DFT results

| Crystal | System | Method | Remark | Energy of reaction for ligand uptake [eV] |
|---|---|---|---|---|
| amorphous-phase Al<sub>2</sub>O<sub>3</sub>, θ(F) = 7.2 nm⁻² | reaction Al* + F* + Al(CH3)3(g) → Al(CH3)* + AlF(CH3)2(g) at a top Al atom (originally bonded to 2 O and 2 F), surface area of 1.11 nm² per cell | RPBE//r2SCAN+rVV10 | not checked against measurements; one patch of a glass that a learned potential made; the surface is metastable, as it has a lower form | -0.22 |
| chlorine-terminated m-HfO<sub>2</sub>(-111) with a Cl surface density of 9.2 nm⁻² | reaction Hf* + en(g) → Hf(en)* (en = ethylenediamine) at a top Hf atom (originally bonded to 4 O and 3 Cl), surface area of 1.31 nm² per cell | rev-vdW-DF2//r2SCAN+rVV10 | not checked against measurements; includes the strain of a crowded layer; may include a rearrangement of the surface | -2.54 |
| bare rutile TiO2(110) | reaction Ti(CH3COO)* + CH3COOH(g) → Ti(CH3COO)2* + H* (on O) at a top Ti atom (originally bonded to 5 O), 1.15 nm² cell | HSE06-D3(BJ)//r2SCAN+rVV10 | not checked against measurements; a state may be metastable; sensitive to the slab's thickness | -0.71 |
| Ir(111) surface with an adatom | reaction Ir(hfac)* + Hhfac(g) → Ir(hfac)2* + 0.5 H2(g) at the added Ir atom (originally bonded to 3 Ir), surface area of 1.59 nm² per cell | r2SCAN+rVV10 | not checked against measurements | -2.28 |
| HfF<sub>4</sub> surface with (100) orientation | reaction Hf* + F* + Hhfac(g) → Hf(hfac)* + HF(g) at a top Hf atom (originally bonded to 6 F), surface area of 1.52 nm² per cell | ωB97M-V//r2SCAN+rVV10 | not checked against measurements | -0.87 |
| bare β-Ga2O3(010) | reaction Ga(acnac)* + Hacnac(g) → Ga(acnac)2* + H* (on O) (acnac = 4-iminopent-2-en-2-olate) at a top Ga atom (originally bonded to 3 O), 1.37 nm² cell | r2SCAN+rVV10 | not checked against measurements; the surface is metastable, as it has a lower form | -2.71 |
| α-AlF<sub>3</sub>(01-12) plus one AlF<sub>3</sub> unit | reaction AlI* + F* + SiI4(g) → AlI2* + SiFI3(g) at the added Al atom (originally bonded to 5 F), surface area of 1.92 nm² per cell | RPBE//r2SCAN+rVV10 | not checked against measurements; a state may be metastable | 0.27 |
| fluorinated monoclinic ZrO2(-111), with 18.0 F per nm² | reaction Zr(acac)3* + F* + Hacac(g) → Zr(acac)4* + HF(g) at a top Zr atom (originally bonded to already come out onto the surface, 6.4 Å from its site, and has 6 F), in a rebuilt form of the surface, 1.33 nm² cell | rev-vdW-DF2//r2SCAN+rVV10 | not checked against measurements; a state may be metastable; crowded by its periodic images; includes a rearrangement of the surface; the surface has many rebuilt forms, and lower ones may exist; the surface is metastable, as it has a lower form | 0.72 |
| fluorinated bixbyite In<sub>2</sub>O<sub>3</sub>(111) with 3.4 F/nm² | reaction In* + F* + H2(g) → InH* + HF(g) at a top In atom (originally bonded to 3 O and 3 F), surface area of 1.78 nm² per cell | ωB97M-V//r2SCAN+rVV10 | not checked against measurements; a state may be metastable | 1.60 |
| β-ZrF<sub>4</sub> (-111) surface | reaction ZrCl2* + F* + HCl(g) → ZrCl3* + HF(g) at a top Zr atom (originally bonded to 6 F), surface area of 1.80 nm² per cell | RPBE//r2SCAN+rVV10 | not checked against measurements; a state may be metastable | 0.62 |
| HfF<sub>4</sub> surface with (100) orientation | reaction Hf(Me2amd)2* + F* + H(Me2amd)(g) → Hf(Me2amd)3* + HF(g) (Me2amd = N,N'-dimethylacetamidinate) at a top Hf atom (originally bonded to 6 F), surface area of 1.52 nm² per cell | rev-vdW-DF2//r2SCAN+rVV10 | not checked against measurements; a state may be metastable | 0.76 |
| fluorinated rutile SnO<sub>2</sub>(110) (9.3 F/nm²) | reaction Sn* + F* + HCl(g) → SnCl* + HF(g) at a top Sn atom (originally bonded to 5 O and 1 F), surface area of 1.29 nm² per cell | r2SCAN+rVV10 | not checked against measurements; sensitive to the slab's thickness | -0.22 |